At the the study of doping limits (r²SCAN, against HSE06's band edges) level, Ba₂(CN₂)I₂ (C2/m, No. 12) shows an EC − EF at the n-type doping limit of 0.38 eV and a Fermi-level limit for hole doping, measured upward from the top of the valence band of 2.22 eV.

According to the study of doping limits (r²SCAN+rVV10, against HSE06's band edges), MgHgSi₂P₄ (I4̄, No. 82) has an EC − EF at the n-type doping limit of 0.19 eV, a Fermi-level limit for hole doping, measured upward from the top of the valence band of 0.55 eV and a minimum of the electron and hole doping limits of 0.19 eV.

According to the study of doping limits (r²SCAN, against HSE06's band edges), the silver zinc indium sulfide AgZn₃InS₅ (P1, No. 1) has an EC − EF at the n-type doping limit of 0.62 eV, a Fermi-level limit for hole doping, measured upward from the top of the valence band of 0.73 eV and a larger of the n-type and p-type doping limits of 0.73 eV.

According to the study of doping limits (r²SCAN, against HSE06's band edges), Mg₂GeO₄ (Fd3̄m, No. 227) has an EC − EF at the n-type doping limit of 0.12 eV and a Fermi-level limit for hole doping, measured upward from the top of the valence band of 1.38 eV.

At the the study of doping limits (r²SCAN+rVV10, against HSE06's band edges) level, Bi₂GeTe₄ (R3̄m, No. 166) shows an EC − EF at the n-type doping limit of 0.59 eV, a Fermi-level limit for hole doping, measured upward from the top of the valence band of 0.39 eV and a larger of the n-type and p-type doping limits of 0.59 eV.

According to the study of doping limits (r²SCAN+rVV10, against HSE06's band edges), pyrophyllite dehydroxylate (Al₂Si₄O₁₁) has an EC − EF at the n-type doping limit of 1.60 eV and a Fermi-level limit for hole doping, measured upward from the top of the valence band of 1.03 eV.

At the the study of doping limits (r²SCAN, against HSE06's band edges) level, the rubidium zinc oxide Rb₂Zn₂O₃ (C2/m, No. 12) shows an EC − EF at the n-type doping limit of -0.33 eV.

According to the study of doping limits (r²SCAN, against HSE06's band edges), the zinc nitride Zn₃N₂ (Ia3̄, No. 206) has an EC − EF at the n-type doping limit of -0.91 eV and a Fermi-level limit for hole doping, measured upward from the top of the valence band of 0.50 eV.

At the the study of doping limits (r²SCAN, against HSE06's band edges) level, the zirconium gallium carbide ZrGa₈C₇ (R3̄m, No. 166) shows an EC − EF at the n-type doping limit of -0.69 eV and a Fermi-level limit for hole doping, measured upward from the top of the valence band of 0.02 eV.

At the the study of doping limits (r²SCAN+rVV10, against HSE06's band edges) level, CuBS2 (I-42d) shows an EC − EF at the n-type doping limit of 1.45 eV, a Fermi-level limit for hole doping, measured upward from the top of the valence band of -0.85 eV and a larger of the n-type and p-type doping limits of 1.45 eV.

At the the study of doping limits (r²SCAN, against HSE06's band edges) level, β-Sr₂SiO₄ shows an EC − EF at the n-type doping limit of 0.87 eV.

According to the study of doping limits (r²SCAN+rVV10, against HSE06's band edges), Sc2Te3 (Fddd) has an EC − EF at the n-type doping limit of -0.63 eV, a Fermi-level limit for hole doping, measured upward from the top of the valence band of -0.33 eV and a minimum of the electron and hole doping limits of -0.63 eV.

According to the study of doping limits (r²SCAN, against HSE06's band edges), Cu2ZnSnS4 (Pmn21) has an EC − EF at the n-type doping limit of 0.45 eV and a Fermi-level limit for hole doping, measured upward from the top of the valence band of 0.17 eV.

At the the study of doping limits (r²SCAN+rVV10, against HSE06's band edges) level, Ga₂GeTe (I4̄2d, No. 122) shows an EC − EF at the n-type doping limit of 0.402 eV and a Fermi-level limit for hole doping, measured upward from the top of the valence band of -0.17 eV.

According to the study of doping limits (r²SCAN, against HSE06's band edges), the copper hafnium telluride Cu₄HfTe₄ (I4̄2m, No. 121) has an EC − EF at the n-type doping limit of 1.14 eV and a Fermi-level limit for hole doping, measured upward from the top of the valence band of 0.02 eV.

According to the study of doping limits (r²SCAN, against HSE06's band edges), Ag2CuPS4 (I-4) has an EC − EF at the n-type doping limit of 1.23 eV, a Fermi-level limit for hole doping, measured upward from the top of the valence band of -0.41 eV and a minimum of the electron and hole doping limits of -0.41 eV.